Simulation summary

hexagonal Sc2O2S(0001) covered by rhombohedral InSe(0001) was studied in r²SCAN+rVV10, where its work of separation equals 0.26 J/m², its shortest distance across equals 3.22 Å and its interface dipole equals -0.09 eV. Within r²SCAN+rVV10 with HSE06 band edges, tetragonal ZnF2(110) grown on rhombohedral RbDyO2(0001) (remark: 4f levels left out) is found to have a valence offset (film less substrate) of -5.02 eV and a conduction offset (film less substrate) of -3.90 eV. Si(110) covered by CaSi, with interfacial N was studied in r²SCAN with HSE06 band edges (remark: this method failed its lab check), where its electron barrier equals 0.73 eV and its hole barrier equals 0.39 eV. tetragonal CuInS2(103) grown on tetragonal AgAlS2(103) was studied in HSE06 (remark: not checked against measurements), where its valence offset (film less substrate) equals 0.87 eV and its conduction offset (film less substrate) equals -1.13 eV.